Simulation summary

layered hexagonal (held flat) AlN with Be on 8.33% of the cation sites and Hf on 8.33% of the cation sites (stress-free, one quasi-random Al40Be4Hf4N48 cell) was studied in r²SCAN+rVV10, where its mean qB(Al) equals 2.52 e, its mean qB(Be) equals 1.75 e, its mean qB(Hf) equals 2.35 e and its mean qB(N) equals -2.44 e.
Within r²SCAN+rVV10, tetragonal (P42/nmc) Hf0.25Zr0.75O2:Al with Al at a cation-site fraction of 12.5% and compensating V_O at an O-site fraction of 3.12% (0 GPa, Zr21Hf7Al4O62 quasirandom supercell, single configuration) (remark: the tetragonal cell is distorted, and is tetragonal only on average) is found to have a mean qB(Al) of 2.58 e, a mean qB(Zr) of 2.69 e, a mean qB(Hf) of 2.73 e and a mean qB(O) of -1.39 e.
Within r²SCAN+rVV10, rock salt Al0.75Sc0.25N with Zn on 8.33% of the cation sites and Hf on 8.33% of the cation sites (stress-free, one quasi-random Al28Sc12Hf4Zn4N48 cell) is found to have a mean qB(Al) of 2.52 e, a mean qB(Sc) of 1.90 e, a mean qB(Zn) of 1.14 e, a mean qB(Hf) of 2.40 e and a mean qB(N) of -2.24 e.
Within r²SCAN+rVV10, layered hexagonal (held flat) AlN with Be on 12.5% of the cation sites and Sn on 12.5% of the cation sites (stress-free, one quasi-random Al36Be6Sn6N48 cell) is found to have a mean qB(Al) of 2.52 e, a mean qB(Sn) of 2.17 e, a mean qB(Be) of 1.74 e and a mean qB(N) of -2.38 e.
Al-doped monoclinic ZrO2 (P21/c) with Al on 12.5% of cation sites and charge-compensating vacancies on 3.12% of O sites (in-plane lattice fixed to the polar phase's (001) plane at -2% biaxial strain, most stable orientation of this phase, one Zr28Al4O62 special quasirandom structure) was studied in r²SCAN+rVV10, where its mean qB(Al) equals 2.60 e, its mean qB(Zr) equals 2.67 e and its mean qB(O) equals -1.37 e.
Within r²SCAN+rVV10, AlN, layered hexagonal, buckling suppressed by constraint, cation-site dopants Ca (8.33%) and Zr (8.33%) (epitaxial constraint: wurtzite-phase (0001), biaxial strain +2%, single quasirandom configuration, Al40Ca4Zr4N48) is found to have a mean qB(Al) of 2.51 e, a mean qB(Ca) of 1.37 e, a mean qB(Zr) of 2.31 e and a mean qB(N) of -2.40 e.
zinc-blende AlN co-doped with 8.33% Ti on the cation sublattice and 8.33% C on the anion sublattice (0 GPa, Al44Ti4C4N44 quasirandom supercell, single configuration) was studied in r²SCAN+rVV10, where its mean qB(Al) equals 2.48 e, its mean qB(Ti) equals 1.91 e, its mean qB(N) equals -2.44 e and its mean qB(C) equals -2.42 e.
layered hexagonal (held flat) AlN with Zn on 16.7% of the cation sites and Ti on 16.7% of the cation sites (clamped to the wurtzite phase's (0001) plane at -2% biaxial strain, one quasi-random Al32Zn8Ti8N48 cell) was studied in r²SCAN+rVV10, where its mean qB(Al) equals 2.52 e, its mean qB(Zn) equals 1.12 e, its mean qB(Ti) equals 2.02 e and its mean qB(N) equals -2.21 e.
AlN, layered hexagonal, buckling suppressed by constraint, cation-site dopants Zn (8.33%) and Zr (8.33%) (epitaxial constraint: wurtzite-phase (0001), biaxial strain -3%, single quasirandom configuration, Al40Zn4Zr4N48) was studied in r²SCAN+rVV10, where its mean qB(Al) equals 2.52 e, its mean qB(Zn) equals 1.08 e, its mean qB(Zr) equals 2.28 e and its mean qB(N) equals -2.38 e.
Within r²SCAN+rVV10, AlN with 6.25% cation-site Zr doping compensated by 2.08% cation-site vacancies in the layered-hexagonal (h-BN-type) phase, layers held planar (epitaxial constraint: wurtzite-phase (0001), biaxial strain -3%, single quasirandom configuration, Al44Zr3N48) is found to have a mean qB(Al) of 2.52 e, a mean qB(Zr) of 2.30 e and a mean qB(N) of -2.46 e.
layered hexagonal (held flat) Al0.75Sc0.25N with O on 6.25% of the anion sites and compensating vacancies on 2.08% of the cation sites (clamped to the wurtzite phase's (0001) plane at -2% biaxial strain, one quasi-random Al35Sc12N45O3 cell) was studied in r²SCAN+rVV10, where its mean qB(Al) equals 2.52 e, its mean qB(Sc) equals 1.85 e, its mean qB(N) equals -2.35 e and its mean qB(O) equals -1.60 e.